Calculated properties

scission of CCN* into C2* and N* on the (011) face of PtSi terminated by Si (axes b < a < c) | RPBE//rev-vdW-DF2 (remark: the surface itself rearranges) | Ea from the adsorbed reactant 3.48 eV